initially clean GaAs(110) with 8.9 adsorbed HF molecules per nm², surface unit cell of 1.35 nm² by r2SCAN+rVV10 (remark: this method missed its lab check on level shifts) -> energy of the highest occupied electronic state in the slab's upper half, with the vacuum level at zero -6.20 eV, LUMO level of the upper half of the slab relative to vacuum -4.63 eV
excess Rh atom in non-crystalline Ni60Nb40, relaxed from the largest voids, site-averaged by PBEsol on r2SCAN geometries (remark: the same calculation in r2SCAN missed its lab check; a learned potential made the glass; other atoms move most in some hops; single hops understate the barrier to diffusion) -> min Em (single hop) 1.29 eV
amorphous Al2O3 with 7.2×10¹⁴ OH/cm², reaction O-[C3H9Si]* + MoO2Cl2 → O-MoOCl2(O[C3H9Si])* at a full inhibitor layer of (diethylamino)trimethylsilane (bound by SiMe3(NEt2) + H* → SiC3H9* + C4H11N; 2.7 per nm²), 1.11 nm² surface unit cell by r2SCAN+rVV10 (remark: one patch of a glass that a learned potential made; the slab has a lower form) -> Bader partial charge on the reacting Si atom in the transition-state structure 3.02 e, Bader partial charge on the reacting Mo atom in the transition-state structure 2.56 e
one Al atom on free-standing monolayer 1H-WS2 with a vacancy of one W and three of its S neighbours (cut from the upper face), at the transition state for passing through by r2SCAN+rVV10 -> sheet deformation energy 0.55 eV
bare Cu2O(111), ordered monolayer of the sulfonic acid C18H38O3S (R-SO3H → RSO3* + H*, R = octadecyl, H* on a surface anion), 4.84 molecules per nm², 3 per cell by rev-vdW-DF2 (remark: not checked against measurements; a non-stoichiometric surface may be more stable; not every molecule is bonded to the surface; protons moved, so the layer isn't quite the equation's product; includes a rearrangement of the surface) -> energy of reaction per attached molecule starting from the unfunctionalised substrate and the gas (negative if downhill) -3.00 eV, areal reaction energy ΔE/A (uncoated surface and gas as reference, ΔE < 0 favorable) -14.5 eV/nm²
YNi12B6 in R-3m, rhombohedral, cell and coordinates from the r²SCAN meta-GGA by r2SCAN+SOC -> ρ₀λ product along a (constant mean free path approximation) 14.8 ×10⁻¹⁶ Ω m², (ρ₀λ)_c, constant mean free path 12.5 ×10⁻¹⁶ Ω m², ρλ product (constant mean free path, from the direction-averaged conductivity) 13.9 ×10⁻¹⁶ Ω m²
tetragonal (P42/nmc) HfO2:Gd with Gd at a cation-site fraction of 6.25% and compensating V_O at an O-site fraction of 1.56%, -2% biaxial strain relative to the polar phase's (001) plane, lowest-energy orientation for this phase, one Hf30Gd2O63 SQS cell by r2SCAN+rVV10 -> average Bader charge of Gd 2.22 e, average Bader charge of Hf 2.73 e, average Bader charge of O -1.37 e
zinc-blende Ge0.5Si0.5 in F-43m, cubic, W at the Ge position by HSE (remark: spin-orbit coupling matters here, and is left out; less sure for a partly filled d or f shell) -> (0/−) thermodynamic transition level above the valence band edge 0.80 eV, (0/−) thermodynamic transition level below the conduction band edge 0.29 eV
electron-induced dipolar dissociation of gaseous CrO2Br into O⁻ and CrOBr⁺ by ωB97M-V//ωB97X-D3(BJ) (remark: not checked against measurements; unsure, as CCSD(T) disagrees; the double hybrid and the other functionals disagree; a ground state's spin is unsure) -> thermochemical threshold at 0 K 11.89 eV
an O vacancy in a stack of amorphous HfO2 between Ti3AlC(001) electrodes, 7.0 Å from the electrode's outer plane at interface 1, in the amorphous HfO2, at a site bonded to 4 Hf, 7.2×10¹³ per cm² by HSE (remark: one site in one model; includes a false magnetism of the electrode) -> stable charge state for EF at the electrode Fermi level 0.00 e, ΔN_Bader of the electrode due to the defect (positive for electrons gained) -0.03, shortest Hf-Hf distance across the vacancy 3.27 Å
ordered Hf0.5Zr0.5O2 in Pc, monoclinic, N at the O position, polar orthorhombic phase, Hf and Zr in alternate (001) planes, charge +2, spin 1/2, on the O site with 2 Hf and 1 Zr at a mean 2.11 Å, about C1 symmetry, nucleus: Zr with 6 O at 2.05 to 2.23 Å and 1 N at 2.22 Å, 2.22 Å from the atom with the most spin by HSE (remark: the isotropic part lacks core polarization) -> ⁹¹Zr anisotropic hyperfine coupling constant b (A∥ = a + 2b) -0.21 MHz
rock-salt niobium monocarbide by GGA-PBEsol (remark: not checked against measurements) -> ρ₀λ product (constant mean free path approximation) 7.08 ×10⁻¹⁶ Ω m²
Ce-doped polar orthorhombic HfO2 (Pca2₁) with Ce on 12.5% of cation sites, coherently strained (111) film, -2% biaxial, disorder represented by one Hf28Ce4O64 quasirandom cell, single ferroelectric domain, 1-axis long, 3-axis parallel to the fluorite-referenced polarization by LDA (remark: not checked against measurements) -> piezoelectric stress constant e33 -1.98 C m⁻², piezoelectric stress constant e31 -0.84 C m⁻², piezoelectric stress constant e32 -1.33 C m⁻², piezoelectric stress constant e15 0.03 C m⁻², piezoelectric stress constant e24 0.82 C m⁻²
Cl-covered Si(001)-2×1, reaction Ge2H6(g) + Cl* → GeH3* + GeH3Cl(g) (exchange with a surface group; the two bonds swap partners) at a surface Si atom, 2.36 nm² cell by HSE06-D3(BJ)//r2SCAN+rVV10 (remark: not checked against measurements) -> adsorption energy before reaction, E(adsorbed) − E(separated) -0.31 eV, overall reaction energy at the best site found, separated reactants to separated products 0.00 eV
TaN in Fm-3m, in shear on (001) along [110], other stresses relaxed by GGA-PBEsol (remark: the same calculation in r2SCAN missed its lab check; in r2SCAN the structure is unstable, or nearly so, even before it's strained; another distortion may set in much earlier; earlier instabilities weren't tested) -> ideal shear strength (ISS) taken as the first peak in true stress 28.3 GPa
reaction of adsorbed cyclo[C(CHCH)CHCHCHCH] with adsorbed O to adsorbed cyclo[C(CHC)CHCHCHCH] and OH on Mo(110) by rev-vdW-DF2 (remark: not checked against measurements) -> reaction energy E_rxn, non-interacting separate adsorbates 0.86 eV
gas-phase dissociation TaCl4(NHMe) → TaCl4 + NHMe by r2SCAN-D4//ωB97X-D3(BJ) (remark: not checked against measurements) -> bond strength (BDE, 0 K) 3.36 eV
the gas-phase dissociation CoMe(CO) → CoMe + CO by r2SCAN-D4//ωB97X-D3(BJ) (remark: not checked against measurements) -> bond strength (BDE, 0 K) 1.85 eV
gaseous IrS3, name: iridium trisulfide by ωB97M-V//ωB97X-D3(BJ) (remark: not checked against measurements; unsure, as CCSD(T) disagrees; the double hybrid and the other functionals disagree; spin-contaminated) -> vertical ionization energy 8.81 eV
iron in Im-3m, cubic, under (001)[100] shear, all other stress components relaxed by GGA-PBEsol -> bond length d of the most stretched Fe–Fe pair at a shear strain of 0% 2.415 Å, bond length d of the most stretched Fe–Fe pair at a shear strain of 1.4% 2.426 Å, bond length d of the most stretched Fe–Fe pair at a shear strain of 3.5% 2.444 Å, bond length d of the most stretched Fe–Fe pair at a shear strain of 7% 2.476 Å, bond length d of the most stretched Fe–Fe pair at a shear strain of 10.5% 2.511 Å, bond length d of the most stretched Fe–Fe pair at a shear strain of 14% 2.547 Å
low-density amorphous InGaZnO4 (5.53 g/cm³), In atom (bonded to 5 O; to 6 O without the defect; 2.12 Å from the defect) at an O vacancy (charge +2; the missing O was bonded to 2 In and 1 Ga; nearest metals In at 2.1 Å, In at 2.5 Å, Ga at 2.6 Å, Ga at 3.2 Å and Zn at 3.6 Å) by r²SCAN (remark: not checked against measurements; a learned potential made the glass; includes a lasting rearrangement of the glass; without the cell's charged background, about 0.2 eV higher per unit of positive charge; with the core hole its sign may differ) -> ΔEB(In 1s, initial state) with respect to the pristine-film In average 0.41 eV, initial-state In 1s core-level binding energy shift relative to the same atom in the defect-free structure 0.60 eV
amorphous In-Ga-Zn-O (In:Ga:Zn = 5:1:3), In atom (bonded to 6 O; 3.59 Å from the defect) at an O vacancy holding one H (charge -1; as H on metal; the missing O was bonded to 1 Ga and 2 Zn; nearest metals In at 1.6 Å, In at 1.8 Å, Zn at 1.9 Å, Zn at 3.5 Å and In at 3.6 Å) by LAK on r2SCAN geometries (remark: such values missed their lab check, which had only other elements; a learned potential made the glass; it may ionize in a larger cell; metals trap two of the electrons, and in HSE06 such forms are almost never as stable as charge +1) -> ¹¹⁵In C_Q -225 MHz
180° wall with an (010) wall plane in the polar o-phase (Pca2_1) of ZrO2, with the tetragonal pattern reversed and the polar layers shifted by half a cell, strained across the polar axis by 0% along a and +3% along b by r²SCAN (remark: not checked against measurements) -> ΔP across the wall (O staying in its cation tetrahedron) 92.8 μC cm⁻²
dissociation of Sc(CH3CH(CH2)CH3)Cl2* into ScCl2* and CH3CH(CH2)CH3* on Al/Sc-terminated Al3Sc(111) by harmonic transition-state theory on RPBE//rev-vdW-DF2 (remark: an earlier saddle may be higher) -> log10 of the forward rate constant in s⁻¹ at 200 °C 8.7, log10 of the forward rate constant in s⁻¹ at 300 °C 9.3, log10 of the forward rate constant in s⁻¹ at 400 °C 9.7, log10 of the reverse rate coefficient in s⁻¹ per surface site at 300 °C, for unit coverages of the reacting species 11.0